First-principles data

r²SCAN+rVV10//rev-vdW-DF2 predicts that the reaction Ti(N(CH3)2)2Cl2* + H* → Ti(N(CH3)2)Cl2* + HN(CH3)2* on Si/Ti-terminated Ti5Si3(0001) (remark: this method puts whole depositions too far uphill; run without spin, with rev-vdW-DF2's change with spin added; the program warned about an electronic state) has a surface reaction energy ΔE, each adsorbate in its own cell of 0.75 eV. r²SCAN+rVV10//rev-vdW-DF2 predicts that cyclo[CH(O)CH2CH2CHCHCH2CH2CH] adsorbed on Ir(100) (remark: the same calculation in rev-vdW-DF2 missed its lab check; some starts fell apart, so it may be short-lived) has a formation energy relative to H2O(g), CH4(g) and H2(g) of 6.61 eV. HSE06 on r²SCAN+rVV10 geometries gives layered hexagonal (held flat) AlN with Ca on 16.7% of the cation sites and Hf on 16.7% of the cation sites (clamped to the wurtzite phase's (0001) plane at +2% biaxial strain, one quasi-random Al32Ca8Hf8N48 cell) (remark: not checked against measurements) a ΔE relative to the wurtzite film of 203.8 meV per formula unit. r²SCAN+rVV10//rev-vdW-DF2 gives NO adsorbed on Ru(0001) precovered with 1.3 cod per nm² (1.59 nm² cell, cod: 1,5-cyclooctadiene) (remark: the same calculation in rev-vdW-DF2 missed its lab check on clean surfaces; the clean surface's cell may differ in width) a ΔΔE_ads vs. clean surface (positive = weaker binding) of -0.13 eV. rev-vdW-DF2 gives the reaction SiH2I2* → SiHI2* + H* on Ni/Si-terminated NiSi(111) precovered with 1.3 iPr-amd per nm² (1.54 nm² cell, iPr-amd: N,N'-diisopropylacetamidinate) (remark: this method missed its lab check on clean surfaces' barriers; an adsorbed state may be short-lived) an activation barrier relative to the adsorbed reactant of 0.12 eV. r²SCAN+rVV10 predicts that the band of the bend of OH bonded to two Al (the highest in wavenumber of 4 such; one mode per cell) at the reacting site after the step O-H* + MoCl5 → O-MoCl4* + HCl on hydroxyl-covered (0001) face of alpha-Al2O3 with 15.3 bridged OH groups/nm² (lateral cell size 1.4 nm²) (remark: such values missed their lab check in r2SCAN+rVV10; the product may have lower forms) has a vibrational frequency in the harmonic approximation of 966 cm⁻¹ and a harmonic frequency with H replaced by D of 736 cm⁻¹. r²SCAN on HSE06 geometries predicts that Al on La's site next to Y on La's site in hexagonal La2O3 in P-3m1 (charge -1, spin 1/2, about Cs symmetry, nucleus: La with 7 O at 2.36 to 2.72 Å, 6.96 Å from the atom with the most spin) has a site spin magnetisation (Voronoi-cell integration) of 0.005 electrons. DFT-r2SCAN gives the C-H pair (C_As–H_i) in zinc-blende AlAs in F-43m, cubic (charge 0, C3v symmetry, atom: the defect's C, with 1 H and 3 Al as neighbours) a largest principal self-force constant with all other atoms frozen of 29.5 eV/Å², a middle eigenvalue of the on-site force-constant matrix with all other atoms held fixed of 15.7 eV/Å² and a minimum principal value of the onsite force-constant tensor Φii (all other atoms clamped) of 15.7 eV/Å². HSE06-D3(BJ)//r²SCAN+rVV10 gives the etch step *Ga + *NH2 + HF(g) + NH3(g) → *Ga-F + NH3(g) + NH3(g) (HF turning NH2 into NH3, with NH3 as the proton's relay) on GaN(10-10) with each topmost Ga capped by one NH2 and each topmost N by one H (periodic slab with a lateral area of 0.99 nm²) (remark: not checked against measurements) a co-adsorption energy of the two reactant molecules (negative if bound) of -1.12 eV, an overall reaction energy (isolated reactants to isolated products) of -0.84 eV, a ΔE (separated reactants → adsorbed products) of -0.99 eV and a combined desorption energy of the two volatile products of 0.16 eV. r²SCAN+rVV10 gives a single Ir adatom on monolayer h-BN under 3% of biaxial tension (remark: functionals disagree on its spin) a nearest-neighbour distance to B at the preferred adsorption site of 2.39 Å, an adatom height at the lowest-energy site, relative to the outermost atom of the clean surface of 1.87 Å, a Bader charge at the most stable site of -0.04 e and a magnitude of the adatom's Hirshfeld magnetic moment (spin only) at the lowest-energy site of 2.57 Bohr magnetons. HSE06 on r²SCAN geometries predicts that a Zn atom (bonded to 3 O and 1 H; to 4 O without the defect; 1.92 Å from the defect) at an O vacancy holding two H (charge 0; as two H on metals; the missing O was bonded to 4 Zn; nearest metals Zn at 1.9 Å, Zn at 1.9 Å, Zn at 1.9 Å, Zn at 2.2 Å and Ga at 3.5 Å) in amorphous In-Ga-Zn oxide (In:Ga:Zn = 5:1:6) (remark: such values missed their lab check; a learned potential made the glass) has a nuclear quadrupole coupling constant C_Q of ⁶⁷Zn of 28.1 MHz. DFT-r2SCAN gives diffusion of the interstitial C along the coincidence interface of RuAl(110) with N-terminated TiN(111) (13:21 lattice match, 11.3° rotation, strains of 1.7% and -1.2% in TiN) (remark: this method missed its lab check; an idealized interface) a segregation energy relative to the same defect in bulk RuAl (negative = favourable) of -0.27 eV. PBEsol ΔSCF on r²SCAN geometries gives the La-Y pair (La_Hf–Y_Zr) in ordered Hf0.5Zr0.5O2 in Pc, monoclinic (polar orthorhombic phase, Hf and Zr in alternate (001) planes, charge 0, atom: Hf with 8 O at 1.99 to 2.64 Å, 3.4 Å from the defect) (remark: such values missed their lab check, which had only other elements; the frozen core may make Hf's shifts 10 to 20% too large) an EB(Hf 4f) − EB(Hf 4f, perfect crystal) of -0.02 eV. PBEsol + non-self-consistent spin-orbit coupling on rescaled r²SCAN geometries gives a free-standing [110] nanowire (d = 0.92 nm) of AlNb3 in Pm-3n, cubic (wire stoichiometry Al7Nb21, 28 atoms in the 1D unit cell) (remark: functionals differ widely on its moments; run without spin, though it may be magnetic) a Fermi-level DOS per atom of 0.983 states/(eV atom). DFT-r2SCAN gives an O atom (bonded to 2 In and 1 Zn; 3.92 Å from the defect) at interstitial H (charge -1; as a hydroxyl; nearest metals Zn at 2.5 Å, Zn at 2.5 Å, Zn at 2.7 Å, Ga at 2.8 Å and In at 3.1 Å) in amorphous In-Ga-Zn oxide (In:Ga:Zn = 1:1:2) (remark: not checked against measurements; a learned potential made the glass; it may ionize in a larger cell; metals trap two of the electrons, and in HSE06 such forms are almost never as stable as charge +1; includes a lasting rearrangement of the glass; without the cell's charged background, about 0.2 eV higher per unit of positive charge; with the core hole its sign may differ) an O 1s binding energy shift without final-state effects, relative to the O average in the defect-free film of -0.58 eV and an initial-state ΔBE(O 1s) vs. the same atom without the defect of 0.01 eV. DD-PBE0 on r²SCAN geometries predicts that an extra Mo atom in amorphous Al2SiO5 (charge +1, Fermi level at mid-gap, mean over cells' lowest sites) (remark: not checked against measurements; a learned potential made the glass) has a formation energy with μ_Mo set to the energy of an isolated Mo atom of -2.24 eV. PBEsol on r²SCAN geometries predicts that Li on Hf's site in HfC in Fm-3m (rich limits set by the pure elements or spontaneous vacancies, ignoring other compounds) (remark: not checked against measurements) has a dissolution energy of Li from bulk Li (Hf-rich) of 5.53 eV and a dissolution energy of Li from bulk Li (C-rich) of 4.32 eV. r²SCAN on HSE06 geometries predicts that Si on Hf's site next to Ti on Hf's site in HfO2 in Pca21 (charge -3, spin 3/2, about C1 symmetry, nucleus: Ti with 7 O at 2.19 to 2.40 Å, part of the defect and with the most spin) (remark: not checked against measurements; a state with opposed spins is lower; the ground state is unsure; the electron may be partly the host's own) has a ⁴⁷Ti QCC of -23.5 MHz. DFT-HSE06 predicts that In on Ge's site next to S on Ge's site in diamond-cubic Ge in Fd-3m (in its lowest form at each charge) has an ε(1+/0) − Ev of 0.50 eV, a pressure coefficient of the (+1/0) charge transition level with respect to the valence band edge of 18 meV/GPa and a d[EC − ε(+1/0)]/dP of 33 meV/GPa. transition-state theory on rev-vdW-DF2//r²SCAN+rVV10 predicts that the etch step (*N)2(*NH)SiF + CF4(g) → (*N)2SiF2 + *NH(CF3) (CF4 breaking the Si-N back bond (to *NH)) on β-Si3N4(0001) with a mixed termination of 6.0 NH and 6.0 F per nm² (periodic slab with a lateral area of 1.50 nm²) (remark: r2SCAN+rVV10 missed its lab check on barriers; a structure isn't fully relaxed) has a log base 10 of the number of barrier crossings per second per open site from the gas at 25 °C and 1 Torr of -67.0, a log base 10 of the number of barrier crossings per second per open site from the gas at 250 °C and 1 Torr of -37.5, a log base 10 of the number of barrier crossings per second per open site from the gas at 600 °C and 1 Torr of -21.7, a log10 of the rate constant in s⁻¹ for reaction from the adsorbed state at 25 °C of -59.5 and a log10 of the rate constant in s⁻¹ for reaction from the adsorbed state at 250 °C of -29.1. dielectric-dependent r²SCAN hybrid on r²SCAN geometries predicts that W on Si's site at the 90° Shockley partial in Si in Fd-3m (Burgers vector 1/6⟨112⟩, line along ⟨110⟩, glide plane (111), core structure: glide set, with the double-period reconstruction, one defect per 15.4 Å of line) (remark: the same calculation in r2SCAN missed its lab check) has a binding energy to the dislocation (positive = attractive) for a mid-gap Fermi level, charge state -1 at the core and 0 in the bulk of 0.80 eV. r²SCAN ΔSCF on r²SCAN+rVV10 geometries gives a surface Al atom (bonded to 6 Al, and to N of the adsorbate; 0.6 Å above the adsorbate-free surface's top heavy atom; one of 2 alike) beside intact adsorbed Hf(NEtMe)4 on clean Al(111) (surface coverage 0.69 nm⁻²) (remark: its lab check passed, but had no case like this) an EB(Al 2p3/2) (EF = 0, calibrated to one experimental line) of 72.98 eV, an Al 2p3/2 chemical shift referenced to the substrate's own Al 2p3/2 line of 0.33 eV, an Al 2p3/2 initial-state shift vs. the substrate line of 0.29 eV and a final-state contribution to the Al 2p3/2 core-level shift relative to the substrate peak of 0.04 eV. DFT-r2SCAN predicts that an O atom (bonded to 3 In and 1 Zn; 3.40 Å from the defect) at an O vacancy with one H 3.8 Å away (charge -1; as H on metal; the missing O was bonded to 1 Ga and 2 Zn; the metals nearest to the vacant site are In at 1.6 Å, In at 1.8 Å, Zn at 1.9 Å, Zn at 3.5 Å and In at 3.6 Å) in amorphous In-Ga-Zn oxide (In:Ga:Zn = 5:1:3) (remark: such values missed their lab check; a learned potential made the glass; it may ionize in a larger cell; metals trap two of the electrons, and in HSE06 such forms are almost never as stable as charge +1) has a C_Q(¹⁷O) of 1.77 MHz and an electric-field-gradient (EFG) asymmetry η of 0.14. transition-state theory on HSE06-D3(BJ)//r²SCAN+rVV10 predicts that the ligand transfer F* + SiCl(CH3)3 → Cl* + SiF(CH3)3, which hands Cl to a top Si atom (originally bonded to 3 O and 1 F) on am-SiO2 with 4.1 F per nm² of surface (lateral cell area of 1.45 nm²) (remark: r2SCAN+rVV10 missed its lab check on barriers; one patch of a glass that a learned potential made; the surface is metastable, as it has a lower form) has a log10 of the rate in s⁻¹ at which a free site reacts over the barrier with the gas at 1 Torr, 150 °C of -16.7, a log10 of the rate in s⁻¹ at which a free site reacts over the barrier with the gas at 1 Torr, 250 °C of -13.5, a log10 of the rate in s⁻¹ at which a free site reacts over the barrier with the gas at 1 Torr, 350 °C of -11.3, a log10 of the rate constant (s⁻¹) from the adsorbed state at 150 °C of -10.4, a log10 of the rate constant (s⁻¹) from the adsorbed state at 250 °C of -6.3 and a log10 of the rate constant (s⁻¹) from the adsorbed state at 350 °C of -3.4.